CdP4 (P21/c) by HSE06+SOC => intrinsic charge-carrier density (n_i, 600 K) 1.6e+15 per cm³, intrinsic charge-carrier density (n_i, 900 K) 1e+17 per cm³